First-principles data

bare Mo(110), tricarbonyl(cycloheptatriene)molybdenum adsorbed on a full inhibitor layer of ethanol (bound by EtOH → C2H5O* + ½ H2; 5.9 per nm²), 1.54 nm² cell by r2SCAN+rVV10 (remark: it binds more strongly between the inhibitors) => closest C···H contact, C of the molecule to H of an inhibitor 2.63 angstrom, height of the precursor Mo atom above the topmost heavy atom of the undisturbed layer 3.4 angstrom, Q_Bader(adsorbate) -0.22 e
bare Ru(0001), (2,4-dimethylpentadienyl)(ethylcyclopentadienyl)ruthenium adsorbed on a full inhibitor layer of butanethiol (bound by BuSH → C4H9S* + ½ H2; 5.7 per nm²), 1.57 nm² cell by r2SCAN+rVV10 => closest C···H contact, C of the molecule to H of an inhibitor 2.73 angstrom, height of the precursor Ru atom above the topmost heavy atom of the undisturbed layer 3.6 angstrom, Q_Bader(adsorbate) 0.02 e
amorphous SiO₂ with 4.1 OH/nm², bis(cyclopentadienyl)dihydridomolybdenum adsorbed on a full inhibitor layer of (dimethylamino)trimethylsilane (bound by SiMe3(NMe2) + H* → SiC3H9* + C2H7N; 2.8 per nm²), less one molecule per cell,, 1.45 nm² cell by r2SCAN+rVV10 (remark: one patch of a glass that a learned potential made; the slab has a lower form) => closest C···H contact, C of the molecule to H of an inhibitor 2.64 angstrom, height of the precursor Mo atom above the topmost heavy atom of the undisturbed layer 1.5 angstrom, Q_Bader(adsorbate) 0.00 e
amorphous HfO₂ with 6.7 OH/nm², (cyclopentadienyl)tris(dimethylamido)hafnium adsorbed on a full inhibitor layer of aniline (bound by aniline + OH* → C6H6N* + H2O; 4.2 per nm²), 1.19 nm² cell by r2SCAN+rVV10 (remark: one patch of a glass that a learned potential made) => closest C···H contact, C of the molecule to H of an inhibitor 2.63 angstrom, height of the precursor Hf atom above the topmost heavy atom of the undisturbed layer 1.8 angstrom, Q_Bader(adsorbate) 0.00 e
clean (111) facet of Cu, bis(cyclopentadienyl)cobalt adsorbed on a full inhibitor layer of acetic acid (bound by AcOH → C2H3O2* + ½ H2; 6.7 per nm²), 1.48 nm² cell by r2SCAN+rVV10 => closest C···H contact, C of the molecule to H of an inhibitor 2.68 angstrom, height of the precursor Co atom above the topmost heavy atom of the undisturbed layer 3.6 angstrom, Q_Bader(adsorbate) 0.15 e
amorphous Al₂O₃ with 7.2 OH/nm², Mo(C6H6)2 adsorbed on a full inhibitor layer of (dimethylamino)trimethylsilane (bound by SiMe3(NMe2) + H* → SiC3H9* + C2H7N; 2.7 per nm²), 1.11 nm² cell by r2SCAN+rVV10 (remark: one patch of a glass that a learned potential made; the slab has a lower form) => closest C···H contact, C of the molecule to H of an inhibitor 2.71 angstrom, height of the precursor Mo atom above the topmost heavy atom of the undisturbed layer 1.9 angstrom, Q_Bader(adsorbate) 0.01 e
bare C54-TiSi₂(001) slab, tricarbonyl(trimethylenemethane)ruthenium adsorbed on a full inhibitor layer of aniline (bound by aniline → C6H6N* + H*; 4.5 per nm²), 1.57 nm² cell by r2SCAN+rVV10 (remark: the slab has a lower form) => closest C···H contact, C of the molecule to H of an inhibitor 2.58 angstrom, height of the precursor Ru atom above the topmost heavy atom of the undisturbed layer 3.6 angstrom, Q_Bader(adsorbate) 0.00 e
clean (110) facet of W, Mo(CO)6 adsorbed on a full inhibitor layer of ethanethiol (bound by EtSH → C2H5S* + ½ H2; 6.1 per nm²), less one molecule per cell,, 1.48 nm² cell by r2SCAN+rVV10 => closest C···H contact, C of the molecule to H of an inhibitor 2.67 angstrom, height of the precursor Mo atom above the topmost heavy atom of the undisturbed layer 2.2 angstrom, Q_Bader(adsorbate) -0.12 e